Calculated properties

formula; space group; functional; remark; result
RaAg2O4; I41/a; r²SCAN shifted to the HSE06 gap; -; "refractive index in the long-wavelength limit 2.49; optical permittivity ε_opt 6.22; refractive index at a wavelength of 589 nm 2.78; optical birefringence (λ → ∞) 0.399; optical anisotropy Δn (589 nm) 0.528; energy at which direct absorption first reaches 1 per micrometre 2.45 eV"
Y2AgNpO8; C2/m; r²SCAN shifted to the HSE06 gap; Its Ag is formally divalent, but has no moment here. Opposed spins weren't tried, and may lie lower and have a far wider gap, so this state and its values may be false; "refractive index in the long-wavelength limit 2.24; optical permittivity ε_opt 5.02; refractive index at a wavelength of 589 nm 2.39; optical birefringence (λ → ∞) 0.390; optical anisotropy Δn (589 nm) 0.502; energy at which direct absorption first reaches 1 per micrometre 2.75 eV"
KNa3Au2P2; Pm; r²SCAN shifted to the HSE06 gap; -; "refractive index in the long-wavelength limit 3.01; optical permittivity ε_opt 9.05; refractive index at a wavelength of 589 nm 2.92; optical birefringence (λ → ∞) 1.051; optical anisotropy Δn (589 nm) 1.001; energy at which direct absorption first reaches 1 per micrometre 1.29 eV"
Tl2CdGeO4; Pmn2_1; r²SCAN+rVV10 shifted to the HSE06 gap; -; "refractive index in the long-wavelength limit 2.20; optical permittivity ε_opt 4.85; refractive index at a wavelength of 589 nm 2.37; optical birefringence (λ → ∞) 0.170; optical anisotropy Δn (589 nm) 0.299; energy at which direct absorption first reaches 1 per micrometre 2.83 eV"
Ga5O7(OH); P6_3mc; r²SCAN shifted to the HSE06 gap; -; "refractive index in the long-wavelength limit 1.86; optical permittivity ε_opt 3.48; refractive index at a wavelength of 589 nm 1.89; optical birefringence (λ → ∞) 0.033; optical anisotropy Δn (589 nm) 0.035; Abbe number 49"
GaSiTe; R-3m; r²SCAN+rVV10 shifted to the HSE06 gap; -; "refractive index in the long-wavelength limit 3.09; optical permittivity ε_opt 9.56; refractive index at a wavelength of 589 nm 3.52; optical birefringence (λ → ∞) 0.093; optical anisotropy Δn (589 nm) 0.008; energy at which direct absorption first reaches 1 per micrometre 2.44 eV"
RbV3O6(SeO3)2; P63; r²SCAN shifted to the HSE06 gap; -; "refractive index in the long-wavelength limit 2.09; optical permittivity ε_opt 4.38; refractive index at a wavelength of 589 nm 2.17; optical birefringence (λ → ∞) 0.275; optical anisotropy Δn (589 nm) 0.308; Abbe number 19"
K3La2YSe6; C2/m; r²SCAN+rVV10 shifted to the HSE06 gap; -; "refractive index in the long-wavelength limit 2.25; optical permittivity ε_opt 5.06; refractive index at a wavelength of 589 nm 2.39; optical birefringence (λ → ∞) 0.125; optical anisotropy Δn (589 nm) 0.167; Abbe number 11"
Cs2KAlBi2; Ibam; r²SCAN shifted to the HSE06 gap + SOC; -; "refractive index in the long-wavelength limit 2.97; optical permittivity ε_opt 8.82; refractive index at a wavelength of 589 nm 3.31; optical birefringence (λ → ∞) 0.273; optical anisotropy Δn (589 nm) 0.614; energy at which direct absorption first reaches 1 per micrometre 0.88 eV"
K2CaNpF8; I-4m2; r²SCAN shifted to the HSE06 gap; -; "refractive index in the long-wavelength limit 1.49; optical permittivity ε_opt 2.21; refractive index at a wavelength of 589 nm 1.49; optical birefringence (λ → ∞) 0.001; optical anisotropy Δn (589 nm) 0.001; Abbe number 83"
NiCoSnF6; P312; r²SCAN+U shifted to the HSE06 gap; -; "refractive index in the long-wavelength limit 1.67; optical permittivity ε_opt 2.79; refractive index at a wavelength of 589 nm 1.70; optical birefringence (λ → ∞) 0.004; optical anisotropy Δn (589 nm) 0.004; Abbe number 31"
Rb2Mg2InCl7; I4/mmm; r²SCAN+rVV10 shifted to the HSE06 gap; -; "refractive index in the long-wavelength limit 1.76; optical permittivity ε_opt 3.11; refractive index at a wavelength of 589 nm 1.80; optical birefringence (λ → ∞) 0.003; optical anisotropy Δn (589 nm) 0.004; Abbe number 31"
ZnAl2SeS3; P1; r²SCAN shifted to the HSE06 gap; -; "refractive index in the long-wavelength limit 2.24; optical permittivity ε_opt 5.00; refractive index at a wavelength of 589 nm 2.32; optical birefringence (λ → ∞) 0.014; optical anisotropy Δn (589 nm) 0.018; Abbe number 21"
K2BaZn2O4; C2/m; r²SCAN shifted to the HSE06 gap; -; "refractive index in the long-wavelength limit 1.78; optical permittivity ε_opt 3.17; refractive index at a wavelength of 589 nm 1.82; optical birefringence (λ → ∞) 0.097; optical anisotropy Δn (589 nm) 0.107; Abbe number 24"
Na4Be(NH2)6; Fdd2; r²SCAN shifted to the HSE06 gap; -; "refractive index in the long-wavelength limit 1.58; optical permittivity ε_opt 2.48; refractive index at a wavelength of 589 nm 1.60; optical birefringence (λ → ∞) 0.007; optical anisotropy Δn (589 nm) 0.010; Abbe number 31"
RbLiThS3; Cmcm; r²SCAN+rVV10 shifted to the HSE06 gap; -; "refractive index in the long-wavelength limit 2.15; optical permittivity ε_opt 4.64; refractive index at a wavelength of 589 nm 2.25; optical birefringence (λ → ∞) 0.162; optical anisotropy Δn (589 nm) 0.194; Abbe number 16"
Ra(NH3)2(BH4)2; Pnc2; r²SCAN+rVV10 shifted to the HSE06 gap; -; "refractive index in the long-wavelength limit 1.57; optical permittivity ε_opt 2.46; refractive index at a wavelength of 589 nm 1.58; optical birefringence (λ → ∞) 0.000; optical anisotropy Δn (589 nm) 0.001; Abbe number 54"
Zr2Pd2GaSb; I-42d; r²SCAN shifted to the HSE06 gap; -; "refractive index in the long-wavelength limit 4.32; optical permittivity ε_opt 18.7; refractive index at a wavelength of 589 nm 5.01; optical birefringence (λ → ∞) 0.010; optical anisotropy Δn (589 nm) 0.488; energy at which direct absorption first reaches 1 per micrometre 0.98 eV"
BaV2O4(SeO3)2·H2O; P21/c; r²SCAN shifted to the HSE06 gap; -; "refractive index in the long-wavelength limit 2.02; optical permittivity ε_opt 4.07; refractive index at a wavelength of 589 nm 2.13; optical birefringence (λ → ∞) 0.178; optical anisotropy Δn (589 nm) 0.275; energy at which direct absorption first reaches 1 per micrometre 2.75 eV"
Na2HfTe3; C2/m; r²SCAN+rVV10 shifted to the HSE06 gap; -; "refractive index in the long-wavelength limit 2.87; optical permittivity ε_opt 8.26; refractive index at a wavelength of 589 nm 4.25; optical birefringence (λ → ∞) 0.260; optical anisotropy Δn (589 nm) 1.065; energy at which direct absorption first reaches 1 per micrometre 1.96 eV"
InAlF6; C2/m; r²SCAN+rVV10 shifted to the HSE06 gap; -; "refractive index in the long-wavelength limit 1.45; optical permittivity ε_opt 2.11; refractive index at a wavelength of 589 nm 1.46; optical birefringence (λ → ∞) 0.051; optical anisotropy Δn (589 nm) 0.052; Abbe number 97"
K2NaRhCl6; P-3m1; r²SCAN+rVV10 shifted to the HSE06 gap; -; "refractive index in the long-wavelength limit 1.76; optical permittivity ε_opt 3.09; refractive index at a wavelength of 589 nm 1.80; optical birefringence (λ → ∞) 0.008; optical anisotropy Δn (589 nm) 0.011; Abbe number 24"
Ba3Bi2S7; C2/m; r²SCAN+rVV10 shifted to the HSE06 gap; -; "refractive index in the long-wavelength limit 2.48; optical permittivity ε_opt 6.13; refractive index at a wavelength of 589 nm 2.68; optical birefringence (λ → ∞) 0.038; optical anisotropy Δn (589 nm) 0.034; energy at which direct absorption first reaches 1 per micrometre 2.56 eV"
BaAg2Ta2O7; I4/mmm; r²SCAN shifted to the HSE06 gap; -; "refractive index in the long-wavelength limit 2.16; optical permittivity ε_opt 4.67; refractive index at a wavelength of 589 nm 2.24; optical birefringence (λ → ∞) 0.080; optical anisotropy Δn (589 nm) 0.107; Abbe number 18"
Bi14Mo5O36; C2; r²SCAN shifted to the HSE06 gap; -; "refractive index in the long-wavelength limit 2.30; optical permittivity ε_opt 5.29; refractive index at a wavelength of 589 nm 2.39; optical birefringence (λ → ∞) 0.024; optical anisotropy Δn (589 nm) 0.033; Abbe number 19"
delafossite AgInO2; R-3m; r²SCAN shifted to the HSE06 gap; -; "refractive index in the long-wavelength limit 2.15; optical permittivity ε_opt 4.61; refractive index at a wavelength of 589 nm 2.23; optical birefringence (λ → ∞) 0.076; optical anisotropy Δn (589 nm) 0.100; energy at which direct absorption first reaches 1 per micrometre 3.52 eV"
BaSrYNbO6; P222; r²SCAN shifted to the HSE06 gap; -; "refractive index in the long-wavelength limit 2.03; optical permittivity ε_opt 4.12; refractive index at a wavelength of 589 nm 2.08; optical birefringence (λ → ∞) 0.005; optical anisotropy Δn (589 nm) 0.005; Abbe number 31"
Pb3V4O3F19; Cc; r²SCAN+U shifted to the HSE06 gap; -; "refractive index in the long-wavelength limit 1.73; optical permittivity ε_opt 3.01; refractive index at a wavelength of 589 nm 1.76; optical birefringence (λ → ∞) 0.026; optical anisotropy Δn (589 nm) 0.028; Abbe number 38"
Bi2ZnPtO6; P2_1/c; r²SCAN shifted to the HSE06 gap; -; "refractive index in the long-wavelength limit 2.58; optical permittivity ε_opt 6.67; refractive index at a wavelength of 589 nm 2.75; optical birefringence (λ → ∞) 0.153; optical anisotropy Δn (589 nm) 0.210; energy at which direct absorption first reaches 1 per micrometre 2.55 eV"
BaMnV2O8; P-3; r²SCAN+U shifted to the HSE06 gap; -; "refractive index in the long-wavelength limit 2.13; optical permittivity ε_opt 4.55; refractive index at a wavelength of 589 nm 2.22; optical birefringence (λ → ∞) 0.001; optical anisotropy Δn (589 nm) 0.019; Abbe number 16"
NaCrP2S7; C2; r²SCAN shifted to the HSE06 gap; -; "refractive index in the long-wavelength limit 2.26; optical permittivity ε_opt 5.09; refractive index at a wavelength of 589 nm 2.38; optical birefringence (λ → ∞) 0.185; optical anisotropy Δn (589 nm) 0.240; Abbe number 12"
C6H14Cl2N2O2Pt; Pc; r²SCAN+rVV10 shifted to the HSE06 gap; -; "refractive index in the long-wavelength limit 1.75; optical permittivity ε_opt 3.07; refractive index at a wavelength of 589 nm 1.78; optical birefringence (λ → ∞) 0.148; optical anisotropy Δn (589 nm) 0.169; Abbe number 32"